At the r2SCAN meta-GGA level, Cu4BeZn3 (P4/mmm) shows a volume of 11.7 Å³ per atom.

At the a learned potential, on a structure that the potential relaxed and DFT didn't level, MgCdSe4 (P21/c) shows a volume by a learned potential, on a structure that it relaxed and DFT didn't of 22.88 Å³ per atom, a formation energy by a learned potential, on a structure that it relaxed and DFT didn't of -0.762 eV per atom and an energy above rivals by a learned potential, on a structure that it relaxed and DFT didn't of 15 meV per atom.

At the r2SCAN meta-GGA level, AgTe2 (P-3m1, no. 164) shows a spin polarisation of the current, negative for the minority spin of 0.00 %, a lowest plasma frequency of any direction of 6.40 eV, a highest plasma frequency of any direction of 7.71 eV, a resistivity times mean free path of 11.2 10⁻¹⁶ Ω m², a resistivity times mean free path, along the best axis of 9.4 10⁻¹⁶ Ω m² and a resistivity times mean free path, along the worst axis of 12.5 10⁻¹⁶ Ω m².

At the HSE06 hybrid DFT level, Al2O3 (C2/m) shows a theoretical least direct gap of 6.50 eV. Experimentally, Al2O3 (α (corundum), R-3c) has a band gap of 9.0 eV (approximate value).

At the r²SCAN+rVV10 level, LiAg3Si2O6 (Pca21) shows a shear modulus of 28 GPa and a Young's modulus of 77 GPa.

According to r²SCAN+rVV10, for the best-conducting or the mean polarisation, PrNdTe2 (R-3m, no. 166) (remark: above a zero of ε1 at 2.10 eV that is too damped to count) has an energy of the lowest plasmon for the best-conducting or the mean polarisation of 10.32 eV.

According to r2SCAN meta-GGA, Ru4Os5Ga3Al3Si9 (P-1, no. 2) (temperature: 300) has a share of the heat-carrying phonons' scattering that is by four-phonon collisions at 300 K by the Boltzmann equation in r2SCAN of 6.7 % and a free path beyond which half of the heat is carried at 300 K by the Boltzmann equation in r2SCAN of 70.2 nm.

According to Boltzmann equation in r²SCAN+U, Ni3O4 (Cmmm, no. 65) (remark: without scattering by spins) has a ratio of the best direction's lattice thermal conductivity to the worst's at 300 K by the Boltzmann equation in r2SCAN+U of 2.04, a lattice thermal conductivity in its worst direction at 300 K by the Boltzmann equation in r2SCAN+U of 17.40 W/(m K) and a mean lattice thermal conductivity in r2SCAN+U at 300 K of 23.74 W/(m K).

At the r2SCAN meta-GGA level, Bi2GaS4 (P-4m2, no. 115) shows a contrast of the reflectance between polarisations at 555 nm of 1 points.

At the r2SCAN meta-GGA level, CsZn2GeP3 (Ama2) shows a density of 4.52 g/cm³, an energy above competing phases of 7 meV/atom and a cohesive energy of 2.91 eV/atom.

According to r2SCAN meta-GGA, a (101)-oriented silicon ditelluride surface (I-42d, no. 122) has an ionization potential of 5.42 eV.

According to r²SCAN+rVV10, InZr2Te4 (P2/m, no. 10) has an energy of formation of -0.86 eV per atom.

At the perturbation theory (r²SCAN) level, InGaTeSe (R3m, no. 160) (temperature: 300, bands: hse06, carriers: electrons, doping: 19) shows an electronic permittivity, as AMSET was given it of 7.9.

At the r²SCAN+U level, MgNiMnF6 (P-421m) shows a net moment of 0.00 μB per atom.

At the Boltzmann equation in r²SCAN+rVV10 level, vanadium phosphorus trisulfide (C2/m, no. 12) (temperature: 300) (remark: without scattering by spins) shows a mean lattice thermal conductivity in r2SCAN with dispersion forces at 300 K of 19.6 W/(m K), a lattice thermal conductivity in its worst direction at 300 K by the Boltzmann equation in r2SCAN of 2.42 W/(m K) and a ratio of the best direction's lattice thermal conductivity to the worst's at 300 K by the Boltzmann equation in r2SCAN of 12.10.

At the HSE06 hybrid DFT level, NaCu2SiS2F3 (P-4, no. 81) shows an energy of formation of -1.78 eV per atom.